First-principles data

We ran r2SCAN meta-GGA on AgBiOSe in P4/nmm and found that its hole mass (harmonic mean over directions) is 0.457 m_e.
When Rb2Pt3Te4 in Fmmm is calculated with DFT (PBEsol), the hole mass (harmonic mean over directions) is 0.366 m_e, the shear modulus (Hill average) is 6.91 GPa, the Young's modulus (Hill average) is 18.51 GPa, the Poisson's ratio (Hill average) is 0.338 and the longitudinal speed of sound in a polycrystal is 1.938 km/s.